[r2SCAN+rVV10 with PBEsol's Born charges and ε∞] Ba4Ti3O10 member of the Ruddlesden-Popper homologous series, stress-free, space group Fmm2, the ideal Ruddlesden-Popper cell's axes a ≤ b, single domain at 0 K and fixed strain (remark: this method missed its lab check; functionals disagree over twofold along one direction; the cell is polar, so this may be a frozen ferroelectric's response): lowest principal static k-value = 37.5, middle eigenvalue of the static dielectric tensor = 37.9, maximum principal static relative permittivity = 60.0
[HSE06 on r2SCAN geometries] amorphous indium gallium zinc oxide with an atomic ratio of In:Ga:Zn = 1:4:1, Zn atom (neighbours O at 1.92, 1.92, 1.97 and 1.99 Å; nearest metal Ga at 3.10 Å; 3.15 Å from the defect) at interstitial H (charge +1; as a hydroxyl; nearest metals Ga at 2.3 Å, In at 2.8 Å, Ga at 3.0 Å, Zn at 3.1 Å and Ga at 3.2 Å) (remark: such values missed their lab check; a learned potential made the glass; includes a lasting rearrangement of the glass; the sign means little, as η is near 1): ⁶⁷Zn quadrupolar coupling constant C_Q = 13.0 MHz, asymmetry parameter η of the electric field gradient tensor = 0.97
[HISS] m-zirconia, C_O center, O site in a shell of 3 Zr, mean radius 2.09 Å, charge states +1 and 0 with net moments of 1 μB and 0 μB respectively, the 0 state being metastable (remark: one charge is never the lowest (negative U); such values missed their lab check): photon energy of vertical emission on electron capture at charge +1, if radiative = 0.88 eV, vertical electron photoionization energy of the defect in charge state 0 = 3.12 eV
[RPBE] Ta at the coincidence interface of Rh(111) with O-terminated α-quartz SiO2(0001), one solute atom per 0.81 nm², matched at 13:4 surface cells, rotated by 13.9°, SiO2 strained by -1.5% and -1.5% (remark: the same calculation in r2SCAN missed its lab check; an idealized interface, with no sites tried inside the SiO2; may depend strongly on the coverage; the fracture surfaces are metastable; the bare oxygen-rich face may have a lower form): Rice-Wang change in cleavage work per impurity atom (negative when embrittling), impurity left on the Rh side of the cleaved interface = 2.36 eV
[r2SCAN ΔSCF on r2SCAN+rVV10 geometries] uncovered (0001) face of cobalt, surface Co atom (bonded to 9 Co, and to 3 C of the adsorbate; level with the adsorbate-free surface's top heavy atom) beside intact adsorbed Mo(C6H6)2, 1.19 nm⁻² coverage (remark: its lab check passed, but had no case like this; partly dissociated, with a bond stretched by over 18%; its calibration, in a metal, may not carry over; about the mean of a spin-split line): binding energy of the Co 2p3/2 photoemission line (zero at the Fermi level, calibrated using one measured line) = 778.46 eV
[HSE06 ΔSCF on r2SCAN+rVV10 geometries] amorphous Al2O3 with 7.2 OH per nm², C atom (bonded to 3 H and N; one of 4 alike) of intact adsorbed Mo(NtBu)2(NMe2)2, coverage 0.45 per nm² (remark: its lab check passed, but had no case like this; one small patch, and a learned potential made the glass; the surface is metastable, as it has a lower form; at best metastable, as a reacted form is lower; a bond of the surface opens): C 1s core ionization energy (relative to the vacuum level of the surface with no adsorbate, calibrated using one experimental peak) = 290.73 eV
[RPBE] isolated Cu_ad on pseudomorphic Cu_2ML/Mo(110) (remark: the same calculation in r2SCAN+rVV10 missed its lab check on metal adatoms; the adatom is partly embedded, or the surface buckles under it; the added element's arrangement is assumed): E_ads (vs. isolated atom, negative = bound) = -2.486 eV
[ωB97M-V//ωB97X-D3(BJ)] the product complex of the gas-phase silylation Al(CH3)2Cl + Si2Cl6 → Al(SiCl3)(CH3)2 + SiCl4, singlet (remark: not checked against measurements): H(298 K) − ΣH(free reactants, 298 K) = 34.5 kJ mol⁻¹
[B2GP-PLYP-D3(BJ)//ωB97X-D3(BJ)] gaseous Ni(OH)(dmap), name: (1-dimethylamino-2-propoxo)(hydroxo)nickel (remark: not checked against measurements; spin-contaminated): AIE = 8.39 eV
[optB88-vdW//rev-vdW-DF2] reaction Rh(cod)(Cp)* → Rh(cyclo[CCHCHCHCH])(cod)* + H* on Rh(211) precovered with 7.3 CO per nm², 1.78 nm² cell, cod: 1,5-cyclooctadiene (remark: the same calculation in rev-vdW-DF2 missed its lab check on clean surfaces' barriers; an adsorbate's ring lies on the surface, and has nearly left its metal): energy barrier for the surface reaction from the adsorbed initial state = 1.28 eV
[HSE06-D3(BJ)//r2SCAN+rVV10] (111) crystal plane of beta-phase PbF2, as a surface, reaction Pb(PMe3)2* + 2 F* → Pb vacancy + PbF2(PMe3)2(g) at a top Pb atom (originally bonded to 7 F), surface area of 1.35 nm² per cell (remark: not checked against measurements; a state may be metastable; crowded by its periodic images; the vacancy's form may be peculiar to r2SCAN+rVV10): etch product desorption energy = 1.88 eV
[HSE06 on r2SCAN geometries] amorphous In-Ga-Zn oxide (In:Ga:Zn = 2:1:3), O atom (bonded to 2 In and 1 Zn; 2.95 Å from the defect) at an O vacancy (charge +2; the missing O was bonded to 2 In and 1 Zn; nearest metals Zn at 2.3 Å, In at 2.3 Å, In at 2.8 Å, In at 3.1 Å and In at 3.2 Å) (remark: such values missed their lab check; a learned potential made the glass): ¹⁷O C_Q = 4.59 MHz